* LuYGaSbO7 [P4122]: a photodiode's simulation (drift-diffusion, with HSE06's gap and AMSET on r²SCAN's bands) photodiode 3 dB bandwidth 1.02 GHz, bandwidth-efficiency product 0.40 GHz, J_sat 383.7 A/cm², photodiode quantum efficiency (QE) at 248 nm 39 %
* HfGe2N4 [R-3m], wavelength: 355, thickness: 2000, diameter: 50, bias: 3, gap: HSE06, bands: semilocal: a photodiode's simulation (drift-diffusion, with HSE06's gap and AMSET on r²SCAN's bands) photodiode 3 dB bandwidth 8.86 GHz, photodiode quantum efficiency (QE) at 355 nm 99 %, bandwidth-efficiency product 8.81 GHz, J_sat 1220.6 A/cm²